{"formula": "copper", "sg": "Fm-3m", "case": "tensile axis ∥ [211], all other σij = 0", "xc": "DFT-PBEsol", "remark": "not checked against measurements; in r2SCAN an instability sets in before the peak", "engineering tensile strain at the peak stress [%]": 20}
{"formula": "barium difluoride", "sg": "Fm-3m", "case": "cubic fluorite phase, [100] tensile loading, zero lateral and shear stresses", "xc": "DFT-PBEsol", "remark": "not checked against measurements; in r2SCAN an instability sets in before the peak", "engineering tensile strain at the peak stress [%]": 50}
{"formula": "IrO2", "sg": "P42/mnm", "case": "rutile-type structure, in tension along [001], other stresses relaxed", "xc": "DFT-r2SCAN", "remark": "not checked against measurements; run without spin, though a magnetic state lies lower at the highest stress; in r2SCAN an instability sets in before the peak", "engineering tensile strain at the peak stress [%]": 17.5}
{"formula": "aluminium arsenide", "sg": "F-43m", "case": "tensile axis ∥ [210], all other σij = 0", "xc": "DFT-r2SCAN", "remark": "not checked against measurements", "engineering tensile strain at the peak stress [%]": 27.5}